| Compound | Space group | System | Theory | Remark | Result |
|---|---|---|---|---|---|
| dissociative electron attachment to gas-phase PdOCl yielding O⁻ and PdCl | - | - | ωB97M-V//ωB97X-D3(BJ) | not checked against measurements; unsure, as CCSD(T) disagrees | 0 K thermochemical limit for the reaction 0.73 eV |
| aqueous [Ru(C4H5NO4)(H2O)3]⁺ | - | octahedral, doublet, ligand bound by 1 amine N and 2 carboxyl O; ligand, in any protonation state: iminodiacetate | ωB97M-V/SMD//B3LYP-D4 with no outer waters | - | HOMO energy -9.646 eV; lowest virtual orbital energy ε<sub>L</sub> (possibly a diffuse state) -1.044 eV; continuum solvation free energy ΔG<sub>solv</sub> -482.5 kJ/mol; molecular dipole moment referenced to the center of mass 22.83 D |
| amorphous In-Zn mixed oxide with a molar In-to-Zn ratio of 1:5 | - | O atom (bonded to 1 In and 3 Zn; 3.33 Å from the defect) at an O vacancy (charge 0; the missing O was bonded to 4 Zn; nearest metals Zn at 1.4 Å, Zn at 1.7 Å, Zn at 2.1 Å, Zn at 2.5 Å and Zn at 3.6 Å) | r2SCAN | such values missed their lab check; a learned potential made the glass | ¹⁷O quadrupolar coupling constant C_Q 1.83 MHz; quadrupolar asymmetry parameter η<sub>Q</sub> 0.37 |
| SiH3N(CH3)2 adsorbed on Si-terminated tetragonal MoSi2(112) | - | - | r2SCAN+rVV10//rev-vdW-DF2 | the same calculation in rev-vdW-DF2 missed its lab check | adsorption energy, with more negative values meaning stronger binding -1.38 eV; ΔE<sub>f</sub> [CH<sub>4</sub>(g)/NH<sub>3</sub>(g)/SiH<sub>4</sub>(g)/H<sub>2</sub>(g) reference] 0.48 eV |
| Pt | Fm-3m | brittle cleavage along a (111) sheet of Ru solutes occupying Pt lattice sites, 3.72 Ru per nm² or 1 per 4 primitive cells of the plane, neutral cell, cut between atomic planes 2.27 Å apart | r2SCAN | not checked against measurements; a lower, probably false magnetic state was set aside | rigid ΔW<sub>sep</sub> per Ru atom (doped minus pure crystal) 0.62 eV; maximum traction under rigid separation 30.1 GPa; relative change in peak traction with respect to the pure crystal 10.2 % |
| rearranged form of fluorinated β-Ga2O3(010), with terminal F and bridging F, after replacing 0.7 O per nm² by 2 F each | - | 1.37 nm² cell | r2SCAN+rVV10 | from a provisional projection | bond-averaged ICOHP before surface treatment for the surviving backbonds to F and O of a surface Ga atom to which the treatment attaches 1 new F -4.69 eV; mean ICOHP of the unbroken Ga–F and Ga–O backbonds after surface modification (surface Ga bound to 1 of the added F atoms) -4.49 eV |
| bare TiN(100) | - | MoCl5 adsorbed on a full inhibitor layer of butanethiol (bound by BuSH → C4H9S* + ½ H2; 5.6 per nm²), less one molecule per cell,, 1.78 nm² cell | rev-vdW-DF2//r2SCAN+rVV10 | not checked against measurements; the adsorbed precursor is ionized, so this holds only at about one per cell; the reference layer relaxed to a lower form | adsorption energy of the intact molecule, negative when bound -0.91 eV |
| Er:ZrO<sub>2</sub> in the antipolar Pbca phase, 12.5 cation% Er, with compensating V_O on 3.12% of O sites | - | stress-free, one quasi-random Zr28Er4O62 cell | r2SCAN+rVV10 | - | effective coordination of Er atoms 6.6; average bond length of Er 2.266 angstrom; effective coordination of Zr atoms 6.6; average bond length of Zr 2.142 angstrom; effective coordination of O atoms 3.4; average bond length of O 2.152 angstrom |
| t-PbTi<sub>0.917</sub>Zr<sub>0.083</sub>O<sub>3</sub>, 180° domain wall, (100) wall plane | - | one random arrangement of 180 sites | HSE06 on r2SCAN+rVV10 geometries | not checked against measurements; the walls aren't all flat | σ<sub>DW</sub> 211 mJ/m² |
| amorphous In-Ga-Zn oxide (In:Ga:Zn = 1:3:6) | - | Zn atom (bonded to 4 O; 3.52 Å from the defect) at interstitial H (charge -1; as a hydroxyl; nearest metals Zn at 2.4 Å, Ga at 2.4 Å, Zn at 2.6 Å, Ga at 2.9 Å and Zn at 3.2 Å) | r2SCAN | not checked against measurements; a learned potential made the glass; it may ionize in a larger cell; metals trap two of the electrons, and in HSE06 such forms are almost never as stable as charge +1; without the cell's charged background, about 0.2 eV higher per unit of positive charge; with the core hole its sign may differ | Zn 1s binding energy shift without final-state effects, relative to the Zn average in the defect-free film -0.07 eV; initial-state Zn 1s core-level shift (CLS) from the same atom's binding energy in the pristine structure -0.01 eV |
| thermal ALD of Rh on Rh(111) from Rh(CH2CHCHCH2)Cp, then HCHO | - | doses: 10 Pa for 2 s then 100 Pa for 10 s, with 5 s purges | a mean-field microkinetic model on optB88-vdW//rev-vdW-DF2 (worse than guessing on published processes) | this model missed its lab check; the precursor already loosens a ligand as it lands; the model has no sink for the precursor's carbon, so any that stays limits growth; no growth of Rh, with solid C favoured; that may be false, as this functional puts deposition too far uphill; not yet steady | net Rh loading per cycle at T = 100 °C 0.037 atoms/nm²; net Rh loading per cycle at T = 200 °C 0.00 atoms/nm² |
| near-interface Si dangling bond with three O back-bonds at SiO<sub>2</sub>/Si(111) | - | 4.8 Å into the amorphous SiO2 from interface 2, total charge 0, reaction: Si• + H2 → Si-H + H | LC-ωPBE + transition-state theory with a kT/h prefactor | one path at one site in one model; the same calculation in HSE06 missed its lab check | log10 of the zero-point-energy-corrected forward reaction frequency in Hz (s⁻¹) at 125 °C 9.1; log10 of the zero-point-energy-corrected forward reaction frequency in Hz (s⁻¹) at 400 °C 10.9; log10(k<sub>rev</sub>/s⁻¹) with zero-point energy correction at 125 °C 9.1; log10(k<sub>rev</sub>/s⁻¹) with zero-point energy correction at 400 °C 10.9 |
| hydroxylated α-Al2O3(0001), with 15.3 bridging OH per nm² | - | Ga atom (in C2H6Ga; bonded to 2 C, and to 2 O of the surface) of the adsorbed product of the step O-H* + GaMe3 → O-GaMe2* + CH4, coverage 0.73 per nm² | r2SCAN ΔSCF on r2SCAN+rVV10 geometries | its lab check passed, but had no case like this; its calibration, in a metal, may not carry over; the product may have lower forms | BE(Ga 2p3/2) relative to E<sub>vac</sub> of the surface prior to adsorption (single-line experimental calibration) 1121.32 eV |
| the gas-phase reaction Hf(NMe2)3 → Hf(NMe2)2 + NMe2 | - | - | a collision-limit estimate on ωB97M(2)//PBE0-D3(BJ) | not checked against measurements | upper bound on log10(k∞/s⁻¹) at 200 °C -20.6; upper bound on log10(k∞/s⁻¹) at 300 °C -13.7; upper bound on log10(k∞/s⁻¹) at 400 °C -8.8 |
| gas-phase reaction BiMe3 + H2O → BiMe2(OH) + CH4 | - | - | r2SCAN-D4//PBE0-D3(BJ) | not checked against measurements; the barrier from the reactants' complex may be much higher | one-step enthalpic barrier at 298 K, measured from the isolated reactants 130.9 kJ/mol |
| Ruddlesden-Popper-type Sr<sub>5</sub>Ti<sub>4</sub>O<sub>13</sub> | - | stress-free, space group Ccce, the ideal Ruddlesden-Popper cell's axes a ≤ b | PBEsol on r2SCAN+rVV10 geometries | not checked against measurements | avg. Sr Born effective charge (BEC, aa component) 2.48 e; average Sr Born charge Z* parallel to b 2.48 e; mean Z*<sub>cc</sub>(Sr) 2.65 e; avg. Ti Born effective charge (BEC, aa component) 7.18 e; average Ti Born charge Z* parallel to b 7.18 e; mean Z*<sub>cc</sub>(Ti) 6.41 e |
| β-Si3N4(0001) with 6.0 NH2 and 6.0 NH per nm² | - | N atom (in Cl2H2NSi; bonded to 2 H and Si; donating an H bond to N) of the adsorbed product of the step N-SiCl3* + NH3 → N-SiCl2(NH2)* + HCl (earlier: SiCl4 binds at N-H and loses Cl as HCl), coverage 0.67 per nm² | HSE06 ΔSCF on r2SCAN+rVV10 geometries | its lab check passed, but had no case like this; the product may have lower forms | BE(N 1s) relative to E<sub>vac</sub> of the surface prior to adsorption (single-line experimental calibration) 402.64 eV; N 1s CLS relative to the substrate component 2.20 eV |
| adsorbate-free Si(001)-(2x1) | - | band of the bend of SiH bonded to two Cl and Ge (the higher in wavenumber of 2 such; one mode per cell) at the reacting site after the step SiH2Cl2(g) → SiHCl2* + H* (at the two atoms of one dimer (bare Si and bare Ge)), 2.4 nm² cell | r2SCAN+rVV10 | the product may have lower forms | wave number (harmonic) 781 1/cm |
| gas-phase dissociative ionization e⁻ + W(tBu)Cl5 → W(tBu)Cl4⁺ + Cl + 2 e⁻ | - | - | B2GP-PLYP-D3(BJ)//ωB97X-D3(BJ) | not checked against measurements; a ground state's spin is unsure | 0 K thermochemical limit for the reaction 9.81 eV |
| SiC | F-43m | interstitial H at the Si core of the Lomer edge dislocation, Burgers vector 1/2⟨110⟩, line along ⟨110⟩, glide plane (001), core structure: 5/7 ring, one defect per 12.3 Å of line | HSE06 on r2SCAN geometries | the same calculation in r2SCAN missed its lab check in Si; the crystal between the cell's cores is strongly sheared | E<sub>b</sub> to the dislocation (q = +1, E<sub>b</sub> > 0 attractive) 2.21 eV |
| HfO<sub>2</sub> with the monoclinic P21/c structure and dual cation substitution by Al (6.25%) and Ta (6.25%) | - | clamped to the polar phase's (001) plane at 0% biaxial strain, in its own lowest orientation, one quasi-random Hf28Al2Ta2O64 cell | r2SCAN+rVV10 | - | effective coordination of O atoms 3.4; average bond length of O 2.107 angstrom |
| bare Cu(111) substrate | - | ordered monolayer of the thiol C11H25NS (R-SH → RS* + ½ H2, R = 11-aminoundecyl) | BEEF-vdW on rev-vdW-DF2 geometries | not checked against measurements; without the metal adatoms that real thiolates bind; a small difference, which magnifies errors | incremental reaction energy per added molecule (3.64 → 4.55 nm⁻², negative if exothermic) -2.0 eV; incremental reaction energy per added molecule (4.55 → 5.21 nm⁻², negative if exothermic) 0.1 eV |
| a-InGaZnO (In:Ga:Zn = 3:1:2) | - | O atom (bonded to 2 In and 1 Ga; 3.18 Å from the defect) at interstitial H (charge +1; as a hydroxyl; nearest metals Zn at 2.5 Å, In at 2.7 Å, Ga at 2.8 Å, Ga at 3.0 Å and In at 3.1 Å) | r2SCAN | not checked against measurements; a learned potential made the glass; the structure isn't a minimum in HSE06; without the cell's charged background, about 0.2 eV higher per unit of positive charge; with the core hole its sign may differ | O 1s binding energy shift without final-state effects, relative to the O average in the defect-free film -0.31 eV; initial-state O 1s core-level shift (CLS) from the same atom's binding energy in the pristine structure -0.01 eV |
| single Cu adatom on fcc Co(111) | - | - | transition-state theory on r2SCAN+rVV10 with RPBE's prefactor | this method missed its lab check on barriers; only a scale, as the barrier is under 3 kT | hopping rate per path in the easiest direction at 25 °C 1.7e+11 s⁻¹; hopping rate per path in the easiest direction at 100 °C 2.7e+11 s⁻¹; hopping rate per path in the easiest direction at 250 °C 4.6e+11 s⁻¹; hopping rate per path in the easiest direction at 400 °C 6.1e+11 s⁻¹ |
| amorphous In-Ga mixed oxide with a molar In-to-Ga ratio of 1:2 | - | In atom (bonded to 5 O at 2.01 to 2.26 Å), defect-free, quenched sample 2 | r2SCAN | such values missed their lab check, which had only other elements; a learned potential made the glass | ¹¹⁵In C_Q -410 MHz; quadrupolar asymmetry parameter η<sub>Q</sub> 0.43 |
| MoO(CH<sub>2</sub>CHCH<sub>2</sub>)(ads) → Mo(CH<sub>2</sub>CHCH<sub>2</sub>)(ads) + O(ads) on the Mo(110) surface | - | - | harmonic transition-state theory on r2SCAN+rVV10//rev-vdW-DF2 | the same calculation in rev-vdW-DF2 missed its lab check on barriers | log10(k<sub>f</sub>/s⁻¹) at 200 °C 3.7; log10(k<sub>f</sub>/s⁻¹) at 300 °C 5.4; log10(k<sub>f</sub>/s⁻¹) at 400 °C 6.6; log10 of the reverse reaction rate per site in s⁻¹ at unit coverages and 300 °C 6.0 |
| gaseous WH5⁻ | - | triplet, anion of: tungsten pentahydride | ωB97X-D3(BJ) | - | Hirshfeld charge q(W) -0.01 e; lowest H Hirshfeld atomic charge -0.26 e; most positive Hirshfeld charge on a single H atom -0.17 e; Hirshfeld spin density on W 1.87; min. Hirshfeld spin on one H atom 0.02; maximum Hirshfeld spin population on a single H atom 0.03 |
| reaction Ru(tmm)(CO)3* + O* → Ru(CH2C(CH)CH2)(CO)3* + OH* on Ru(0001) precovered with 5.0 O per nm² | - | 1.59 nm² cell, tmm: trimethylenemethane | optB88-vdW//rev-vdW-DF2 | the same calculation in rev-vdW-DF2 missed its lab check on clean surfaces' barriers | activation energy relative to the separately adsorbed reactants 1.45 eV |
| gaseous CF3CH2CF3⁺ | - | doublet, cation of: 1,1,1,3,3,3-hexafluoropropane | ωB97X-D3(BJ) | - | lowest F Hirshfeld atomic charge -0.04 e; most positive Hirshfeld charge on a single F atom 0.07 e; lowest Hirshfeld charge on any C atom not bonded to H 0.23 e; Hirshfeld charge of the most positive C site with no H attached 0.37 e; net charge on the CH<sub>2</sub> group from Hirshfeld population analysis 0.28 e; min. Hirshfeld spin on one F atom 0.00 |
| gas-phase reaction SnH3Me → SnH3 + Me | - | - | a collision-limit estimate on ωB97M(2)//PBE0-D3(BJ) | not checked against measurements | upper bound on log10(k∞/s⁻¹) at 200 °C -14.4; upper bound on log10(k∞/s⁻¹) at 300 °C -8.8; upper bound on log10(k∞/s⁻¹) at 400 °C -4.9 |
| the gas-phase reaction ReI5 → ReI4 + I | - | - | a collision-limit estimate on r2SCAN-D4//PBE0-D3(BJ) | not checked against measurements; a ground state's spin is unsure | upper bound on log10(k∞/s⁻¹) at 200 °C 1.8; upper bound on log10(k∞/s⁻¹) at 300 °C 4.5; upper bound on log10(k∞/s⁻¹) at 400 °C 6.4 |
| Ta | Im-3m | hydrogen interstitial, most stable site, H next to 4 Ta | r2SCAN | rough, from a coarse k-mesh | relaxation volume ΔV<sub>rel</sub> 2.7 Å3 |